HSE06 gives B on Al's site next to Zr on Al's site in wurtzite AlN in P63mc (charge -1, spin 1, about Cs symmetry, nucleus: Al with 4 N at 1.83 to 1.92 Å, 3.45 Å from the atom with the most spin, mean of 2 alike) (remark: sensitive to the k-mesh) a quadrupole coupling eQVzz/h of ²⁷Al of -6.00 MHz, a field-gradient asymmetry η of 0.57, a net spin on the atom (in its Voronoi cell) of 0.014 electrons, a net s spin on the atom (in its PAW sphere) of 0.002 electrons, a net p spin on the atom (in its PAW sphere) of 0.004 electrons and a net d spin on the atom (in its PAW sphere) of 0.002 electrons. r2SCAN on HSE06 geometries gives the point defect Na_Al in corundum (Al2O3) (charge +1, spin 3/2, about C3 symmetry, nucleus: Al with 6 O at 1.85 to 1.97 Å, 2.92 Å from the atom with the most spin, mean of 3 alike) (remark: the ground state is unsure) a quadrupole coupling eQVzz/h of ²⁷Al of 1.14 MHz and a net spin on the atom (in its Voronoi cell) of -0.003 electrons.